* B1 lead(II) sulfide, Sc-for-Pb substitution: DD-RSH-CAM d$_{min}$(Sc–S), q = +1 2.61 Å, Sc off-site displacement, q = +1 0.00 Å